Simulation summary

HBr adsorbed on hydroxylated MgO(111) having 13.1 bridging OH/nm², associative (non-dissociative) adsorption at 1.09 nm⁻² by r2SCAN+rVV10 (remark: at best metastable, as a reacted form is lower in r2SCAN+rVV10) => shortest O-H···Br hydrogen bond length, from surface H to acceptor Br 2.71 Å, largest Δd(Br-H) on adsorption 0.005 Å